[r2SCAN+rVV10] amorphous B73H27 at 2.136 g/cm³ (remark: a learned potential made the glass; the glass is under strong stress; the alloy has partly unmixed): harmonic heat capacity at 100 K = 0.160 J g⁻¹ K⁻¹, harmonic heat capacity at 150 K = 0.381 J g⁻¹ K⁻¹, harmonic heat capacity at 200 K = 0.655 J g⁻¹ K⁻¹, harmonic heat capacity at 250 K = 0.940 J g⁻¹ K⁻¹, harmonic heat capacity at 300 K = 1.21 J g⁻¹ K⁻¹, harmonic heat capacity at 400 K = 1.64 J g⁻¹ K⁻¹